Simulation summary

Q: What does r2SCAN+rVV10 give for initially bare Si(111), with adatoms and rest atoms (2×2), after adsorbing 5.2 F per nm² (1.53 nm² cell) (remark: a rebuilt layer, which a real surface needn't reach; from a provisional projection)?
A: The mean ICOHP per F–Si bond, added F with 1 Si neighbours is -8.11 eV and the ICOBI-derived mean bond order of F–Si bonds formed by added F having 1 Si in the first coordination shell is 0.66.

Q: What does r2SCAN+rVV10 give for α-quartz SiO2(10-10) with 7.6 vicinal silanols per nm², after adsorbing 0.8 HF per nm² (simulation cell with a 1.31 nm² cross-section parallel to the surface) (remark: from a provisional projection)?
A: The mean ICOHP per F–Si bond, added F with 1 Si neighbours is -8.77 eV and the ICOBI-derived mean bond order of F–Si bonds formed by added F having 1 Si in the first coordination shell is 0.64.